Formula, Space group, System, Functional, Remark, Result
TaNbN2, #8, uniaxial strain ε = +1.2% along [001], DFT-LDA, -, lattice parameter a 10.32 angstrom; b 5.742 angstrom; unit cell dimension c 5.227 angstrom; mass density 11.25 g cm⁻³; average nearest-neighbor distance 2.074 angstrom; shortest Nb–neighbor distance in the first coordination shell 2.037 angstrom
TaReS2Se2, #160, -, optB88-vdW, -, DOS within ~0.2 eV of E_F 0.711 states/eV per atom
In2GaAlN4, #156, uniaxial strain ε = +2.4% along [0001], DFT (PBEsol), doubtful: the gap is so narrow that the bands may be inverted, CBM effective mass 0.06 m₀
Ir15Al4, #123, -, DFT (PBEsol), -, formation enthalpy -0.2 eV/atom